Computed values

| formula | space group | case | theory | remark | calculated band gap [eV] |
|---|---|---|---|---|---|
| Pb4SSeTe2 | R3m | +3% biaxial strain in the (0001) plane | HSE06 | doubtful: the step to a band edge, which was taken from another method's bands, may not hold here | 0.6 |